Calculated properties

crystal; system; method; remark; average interatomic distance in the bonds that stretch [Å]
alpha-cristobalite SiO2 (101) surface carrying 4.9 × 10¹⁴ single silanols/cm²; "band of the C-C stretch of CH2 bonded to two C (mixed with the rock of CH2 bonded to two C; wag of CH2 bonded to two C; the highest in wavenumber of 4 such; one mode per cell) at the reacting site after the step O-H* + Ir(EtCp)(cod) → O-Ir(cod)* + EtCpH (cod = 1,5-cyclooctadiene), supercell cross-section 1.6 nm²"; DFT (PBEsol); "another conformer than in r2SCAN+rVV10; the product may have lower forms"; 1.522